The scandium–calcium complex (ScGa–CaGa) in GaN (charge 0, spin 1/2, about C1 symmetry, nucleus: Ga with 4 N at 1.92 to 1.96 Å, 1.96 Å from the atom with the most spin, the lower in isotropic coupling's size of 2 such) was studied in r2SCAN on HSE06 geometries, where its nuclear quadrupole coupling constant (NQCC) of gallium-69 equals 18.8 MHz and its net spin within the atom's Voronoi cell equals -0.008 electrons.